Simulation summary

Nb2FeRu5B2 in P4/mbm / r2SCAN meta-GGA / V_zz(B): 0.19 ×10²¹ V/m² / asymmetry parameter η of the B EFG tensor: 0.64 / absolute value of the nuclear quadrupole coupling constant of boron: 0.190 MHz / highest nuclear quadrupole resonance frequency of boron: 0.101 MHz
Sc2Ru5GaSi2 in P4/mbm / r2SCAN meta-GGA / V_zz(Sc): -2.89 ×10²¹ V/m² / asymmetry parameter η of the Sc EFG tensor: 0.39 / absolute value of the nuclear quadrupole coupling constant of scandium: 15.4 MHz / highest nuclear quadrupole resonance frequency of scandium: 3.24 MHz / V_zz(Ga): 3.64 ×10²¹ V/m² / asymmetry parameter η of the Ga EFG tensor: 0.00
Rb3AgF7 in P4/mbm / r2SCAN meta-GGA / V_zz(Ag): 18.4 ×10²¹ V/m² / asymmetry parameter η of the Ag EFG tensor: 0.08
CeIrSn in P-62m / r2SCAN meta-GGA / V_zz(Sn): -6.87 ×10²¹ V/m² / asymmetry parameter η of the Sn EFG tensor: 0.82
Zr2NiP in P21/m / r2SCAN meta-GGA / V_zz(Ni): -2.00 ×10²¹ V/m² / asymmetry parameter η of the Ni EFG tensor: 0.53 / absolute value of the nuclear quadrupole coupling constant of nickel: 7.83 MHz / highest nuclear quadrupole resonance frequency of nickel: 4.09 MHz / V_zz(P): 0.80 ×10²¹ V/m² / asymmetry parameter η of the P EFG tensor: 0.61
Li2Tl3Br5 in Immm / r2SCAN+rVV10 / V_zz(Li): -0.052 ×10²¹ V/m² / asymmetry parameter η of the Li EFG tensor: 0.18 / absolute value of the nuclear quadrupole coupling constant of lithium: 0.051 MHz / highest nuclear quadrupole resonance frequency of lithium: 0.025 MHz
Pd4AgB in Immm / r2SCAN meta-GGA / V_zz(Ag): 1.65 ×10²¹ V/m² / asymmetry parameter η of the Ag EFG tensor: 0.05 / V_zz(B): 0.50 ×10²¹ V/m² / asymmetry parameter η of the B EFG tensor: 0.13 / absolute value of the nuclear quadrupole coupling constant of boron: 0.487 MHz / highest nuclear quadrupole resonance frequency of boron: 0.244 MHz
YAgBr4 in C2/m / r2SCAN+rVV10 / V_zz(Ag): 6.05 ×10²¹ V/m² / asymmetry parameter η of the Ag EFG tensor: 0.14 / V_zz(Y): -5.00 ×10²¹ V/m² / asymmetry parameter η of the Y EFG tensor: 0.41